Simulation summary

In4Al2B2Sb7As (space group Imm2) by r2SCAN meta-GGA -> average nearest-neighbor distance for antimony atoms 2.457 Å
La6Ni4N6Sb3P (space group Amm2) by r2SCAN meta-GGA -> average nearest-neighbor distance for antimony atoms 2.096 Å
Sr2SnSbP (space group Cm) by HSE06 hybrid DFT -> average nearest-neighbor distance for antimony atoms 2.888 Å, average nearest-neighbor distance for phosphorus atoms 2.599 Å
Sr4Sn2SbP3 (space group Cm) by HSE06 hybrid DFT -> average nearest-neighbor distance for antimony atoms 2.836 Å, average nearest-neighbor distance for phosphorus atoms 2.592 Å